DFT results

compound & system & method & remark & result \\
\hline
amorphous SiO2 surface with an OH density of 4.1 nm⁻² & (2,4-dimethylpentadienyl)(ethylcyclopentadienyl)ruthenium adsorbed on a full inhibitor layer of (dimethylamino)trimethylsilane (bound by SiMe3(NMe2) + H* → SiC3H9* + C2H7N; 2.8 per nm²), less one molecule per cell,, simulation cell cross-section 1.45 nm² & HSE06-D3(BJ)//r2SCAN+rVV10 & not checked against measurements; one patch of a glass that a learned potential made; the slab has a lower form & molecular adsorption energy (negative if bound) -0.86 eV \\
gaseous SiFClBr2 & name: dibromochlorofluorosilane & r2SCAN-D4//ωB97X-D3(BJ) & this method's mean absolute error is over its lab check's limit & vertical ionization energy 10.62 eV \\
reaction Si3H8* + Cl* → SiH3SiH2SiH2* + HCl* on Si-terminated NiSi2(111) & - & RPBE//rev-vdW-DF2 & not checked against measurements & reaction energy (each species adsorbed separately) 0.59 eV \\
adsorbate-free Ru(0001) & band of the skeletal bend at N bonded to two C and two Ru (mixed with the antisymmetric Ru-N stretch of N bonded to two C and two Ru; one mode per cell) at the reacting site after the step Hf(NMe2)4 → Hf(NMe2)3* + NMe2*, supercell cross-section 1.0 nm² & r2SCAN+rVV10 & the product may have lower forms & share of the named motion in the band 40 % \\
H-covered Ni(110) at a coverage of 2.9 H atoms/nm², starting from the clean surface & reaction H(g) → H(surface), 0.68 nm^2 surface supercell & r2SCAN+rVV10 & this method missed its lab check; its electronic state is in doubt & mean reaction energy (from zero up to this coverage) -2.83 eV \\
wurtzite ZnO with Mg on 8.33% of the cation sites & stress-free, one quasi-random Zn44Mg4O48 cell & GGA-PBEsol & not checked against measurements & longitudinal sound speed along c at open circuit 6.44 km/s \\
clean (100) surface of tungsten & one impact of a neutral 25 eV He atom, incident along the normal, on a line that passes 1.36 Å from W at the top and 1.23 Å from W 1.5 Å below the top, slab at 0 K, at the moment of the greatest force on the projectile & r2SCAN molecular dynamics & the slab is thin for this impact; one trajectory, not a mean & depth of the projectile (below the host's highest atom, negative above it) 1.86 Å \\
clean α-Al2O3(0001) surface & surface Al atom (bonded to 3 O, and to O of the adsorbate; 0.4 Å above the adsorbate-free surface's top heavy atom) beside reacted CF3COOH (split into C2F3O2 (on Al) and H (on O)), θ = 0.73 nm⁻² & r2SCAN+rVV10 & other products may be lower & shortest bond length Al-O 1.72 Å; longest bond length Al-O 1.75 Å; bond length Al-O (to the adsorbate) 1.84 Å \\